When the SrZrO$_{3}$/Y$_{0.5}$La$_{0.5}$LuO$_{3}$ heterojunction grown on Ba$_{0.5}$Sr$_{0.5}$HfO$_{3}$(001) is calculated with a dielectric-dependent hybrid + spin-orbit coupling, the hole barrier from the first layer into the second is -0.888 eV, the calculated first layer's gap is 5.91 eV and the calculated second layer's gap is 6.42 eV.
When β-Al0.75In0.25GaO3/β-Al0.5Ga1.5O3 on β-Al0.5Ga1.5O3(010) is calculated with a dielectric-dependent hybrid + spin-orbit coupling (remark: this method failed a lab check: barrier for holes), the hole barrier from the first layer into the second is -0.00410 eV.
When the Ba$_{0.5}$Pb$_{0.5}$Zr$_{0.5}$Sn$_{0.5}$O$_{3}$/SrHfO$_{3}$ heterojunction grown on Ba$_{0.5}$Pb$_{0.5}$Zr$_{0.5}$Sn$_{0.5}$O$_{3}$(001) is calculated with a dielectric-dependent hybrid + spin-orbit coupling, the hole barrier from the first layer into the second is 0.609 eV, the calculated first layer's gap is 4.59 eV and the calculated second layer's gap is 6.37 eV.
When LaAl0.5Y0.5O3/La0.5Bi0.5ScO3 on La0.5Bi0.5ScO3(001) is calculated with a dielectric-dependent hybrid + spin-orbit coupling, the hole barrier from the first layer into the second is -0.736 eV, the calculated first layer's gap is 6.71 eV and the calculated second layer's gap is 3.84 eV.